First-principles data

monoclinic S3 Sc6 Se2 (space group C2/m) was studied in PBEsol, where its magnetic moment per atom equals 0.0 μB per atom.
Within r2SCAN, wurtzite MgS (space group P63mc) is found to have an E_form of -1.7 eV atom⁻¹. Measurements on MgS (Fm-3m) find a formation enthalpy of -347 kJ/mol, or -1.8 eV/atom (298 K).
The (11-22) surface plane of hexagonal ThAuSi (thorium gold silicide) (space group P-6m2) was studied in r2SCAN, where its surface energy σ equals 1.4 J/m^2.
Ruddlesden-Popper SrSm2Al2O7 was studied in r2SCAN0 (remark: 4f levels left out), where its calculated minimum direct band gap equals 6.51 eV and its calculated E_g (with SOC) equals 6.15 eV.